| Formula | Symmetry | Theory | Result |
|---|---|---|---|
| sodium thorium selenide (Na4ThSe4) | C2/m | r2SCAN+rVV10 shifted to the HSE06 gap | refractive index at long wavelengths 2.12; electronic permittivity 4.51; refractive index at 589 nm 2.26; birefringence at long wavelengths 0.093; birefringence at 589 nm 0.112; Abbe number 10 |
| Y-Ir-Ga compound YIrGa | Pnma | DFT (r2SCAN) | mean Bader basin volume (Y) 14.9 Å³; mean Bader basin volume (Ir) 26.3 Å³; mean Bader basin volume (Ga) 15.7 Å³ |
| Eu4Ge4O11 | Cmm2 | DFT (r2SCAN) | volume 12 Å³/atom |
| MgPtZn | P-6m2 | DFT (r2SCAN) | interband ε2 (3 eV) 9.3; interband ε2 (5 eV) 5.7 |
| magnesium rhodium carbide (Mg2Rh6C) | Fm-3m | DFT (r2SCAN) | states at the Fermi level 0.61 per eV per atom |
| barium silver bismuth fluoride (BaAg2BiF8) | Pmn21 | DFT (r2SCAN) | electrons per atom (filled shells, Ag 4d) 9.6; band centre from the Fermi level (filled shells, Ag 4d) -2.07 eV; electrons per atom (filled shells, Ba 5p) 5.9; band centre from the Fermi level (filled shells, Ba 5p) -10.54 eV; electrons per atom (filled shells, Bi 6s) 1.9; band centre from the Fermi level (filled shells, Bi 6s) -8.40 eV |
| Ta2O3(SeO3)2 | P21/c | DFT (r2SCAN) | mean Bader basin volume (Ta) 9.1 Å³; mean Bader basin volume (Se) 16.4 Å³; mean Bader basin volume (O) 15.1 Å³ |
| Sc-Ir-Zn compound Sc2IrZn | P4/mmm | DFT (r2SCAN) | unscreened plasma energy of free electrons 4.06 eV; least unscreened plasma energy over polarisations 3.77 eV; lowest plasmon 13.08 eV; plasmonic quality −ε1/ε2 at 633 nm 0.22; sunlight absorbed by an opaque piece 45 %; daylight through a 10 nm film 34 % |